Computed values

Within HSE06, the neutral N vacancy (next to 2 Al and 2 Ga) in tetragonal In2GaAl2N5 in I-4m2 (50-atom cell, from the pure elements) (remark: doubtful: it includes the strain energy of another functional's geometry) is found to have a formation energy of 4.32 eV.